According to SOGGA, RaAs2O6 in P-31m has an E_form of -1.82 eV per atom.
According to PET-OMat-S (machine-learned potential), WSbBi in I4/mmm (remark: doubtful: it includes the strain energy of another functional's geometry) has an E_form of 0.23 eV per atom.
At the GGA-PBEsol level, NiCuAl in No. 74 shows an E_form of -0.23 eV per atom.
According to MS2, MoPd in No. 166 (remark: doubtful: it includes the strain energy of another functional's geometry) has an E_form of 0.11 eV per atom.